Calculated properties

LiCoFe4O8 (R3m) was studied in r2SCAN+U, where its magnetic moment equals 0.43 μB per atom.
Ti4PtCd (P4/mmm) was studied in PBE, where its calculated density equals 7.96 g/cm3, its E$_{compound}$ − E$_{competing}$ phases equals 91 meV per atom, its atomization energy per atom equals 4.93 eV per atom and its electronic DOS g(E$_{F}$) equals 0.78 per eV per atom.